[r²SCAN] ilmenite-type NaBiO₃: electron DOS mass mde = 0.40 m0, effective density of states in the conduction band at 300 K = 6.4e+18 per cm³, energy separation to the next conduction band = 2.36 eV, hole mass = 12 m0, hole DOS mass mdh = 25 m0, NV (300 K) = 3.2e+21 per cm³
[r²SCAN] ScMg2Al in Cmcm: interband imaginary permittivity ε″ at 3 eV = 12, interband imaginary permittivity ε″ at 5 eV = 6.5
[r²SCAN+rVV10 shifted to the HSE06 gap] UO₂(O₂)·4H₂O in #15: refractive index in the long-wavelength limit = 1.68, optical dielectric constant = 2.82, index of refraction at 589 nm = 1.71, long-wavelength refractive-index anisotropy = 0.109, Δn(589 nm) = 0.132, Abbe's number = 33 [lab value: refractive index = 1.68 (studtite, at 589 nm, greatest principal value)]
[r²SCAN] Pd8Ag2Bi in C2/m: ⟨q_Bader⟩(Pd) = -0.12 e, ⟨q_Bader⟩(Ag) = 0.13 e, ⟨q_Bader⟩(Bi) = 0.74 e
[r²SCAN] Sr₂MgS₃ in #164: heat of formation = -2.13 eV per atom
[r²SCAN] Y₂AgGa₃ in #8: orbital-resolved DOS at EF for Y 4d (eV⁻¹ per Y atom) = 0.80, orbital-resolved DOS at EF for Ag 4d (eV⁻¹ per Ag atom) = 0.065, orbital-resolved DOS at EF for Ga 4s (eV⁻¹ per Ga atom) = 0.021, orbital-resolved DOS at EF for Ga 4p (eV⁻¹ per Ga atom) = 0.24
[r²SCAN+U] Mg₂FeWO₆ in #14: Pugh's ratio B/G = 2.06, speed of longitudinal sound waves = 6.33 km s⁻¹, S-wave velocity VS = 3.44 km s⁻¹, mean acoustic wave velocity = 3.83 km s⁻¹, Debye temperature θD = 520 K, minimal lattice thermal conductivity (k_min) = 1.5 W/mK
[r²SCAN+rVV10] SbSI in #62, 121Sb Mössbauer spectrum: Sb isomer shift relative to InSb = -6.88 mm/s, Sb Mössbauer quadrupole coupling constant e²qQ = 7.43 mm/s, electric field gradient Vzz at Sb = -17.0 ×10²¹ V/m², EFG asymmetry (Sb) = 0.16
[r²SCAN] La₂Ir₄GaAs₃ in #115: Re εr at 633 nm wavelength = 3.3, imaginary relative permittivity (2nk) at 633 nm = 15
[r²SCAN+U] NiFeF₄ in #30: energy above the hull (EAH) = 19 meV atom⁻¹, ρ_calc = 4.56 g cm⁻³
[r²SCAN+rVV10] Zn₂HfCl₈ in #12: energy above the hull (EAH) = 50 meV atom⁻¹, atomisation energy per atom = 3.58 eV per atom, ρ_calc = 3.43 g cm⁻³, formation energy with SOC = -1.711 eV per atom
[r²SCAN] AgAuSn2 in R3m: ⟨q_Bader⟩(Ag) = -0.10 e, ⟨q_Bader⟩(Au) = -0.85 e, ⟨q_Bader⟩(Sn) = 0.47 e
[r²SCAN] WPd₂Pt₃ in #65: Bader volume averaged over W sites = 12.8 Å^3, Bader volume averaged over Pd sites = 14.2 Å^3, Bader volume averaged over Pt sites = 16.4 Å^3
[r²SCAN+rVV10] pyrite-type PtBi₂ in #205: elastic constant C11 = 167 GPa, elastic constant C12 = 63.4 GPa, elastic constant C44 = 26.7 GPa
[r²SCAN+rVV10] CsSrAsSe₄ in #11: me* along b = 0.41 m0, electron effective mass at 2° from the normal to the ab plane = 0.88 m0, me* (2° from [100]) = 1.2 m0
[r²SCAN] MgNiSn3 in Cmmm: ρ_calc = 6.30 g cm⁻³
[r²SCAN] BaYInO₄ in #14: conduction-band effective mass = 0.38 m0
[r²SCAN] Ca2GaIrO6 in P21/c: conduction-band effective mass = 7.90 m0
[r²SCAN] CaScPd2 in P4/mmm: hyperbolic bandwidth = 0.00 eV, mean imaginary part of the interband dielectric function from 800 to 2500 nm = 28
[r²SCAN] Ti₃RhIr₂ in #123: orbital-resolved DOS at EF for Ti 3d (eV⁻¹ per Ti atom) = 1.25, orbital-resolved DOS at EF for Rh 4d (eV⁻¹ per Rh atom) = 0.39, orbital-resolved DOS at EF for Ir 5d (eV⁻¹ per Ir atom) = 0.31
[r²SCAN] EuNpO₄ in #166, 237Np Mössbauer spectrum: Np isomer shift relative to NpAl₂ = -32 mm/s
[r²SCAN] BaCaPdO₃ in #12: B0 = 107 GPa
[r²SCAN+rVV10] C₄H₇KO₆ in #9: m* of holes at 4° from the c-axis = 5.0 m0, mh* (4° from a*) = 22 m0
[r²SCAN] RuAl₂ in #139: unscreened plasma frequency = 0.59 eV, rms band velocity at the Fermi level = 2.42 ×10⁵ m/s, ρ0λ product = 400 ×10⁻¹⁶ Ω m², minimum plasma frequency = 0.53 eV, maximum plasma frequency = 0.70 eV, resistivity scaling figure of merit ρλ for the best axis = 323 ×10⁻¹⁶ Ω m²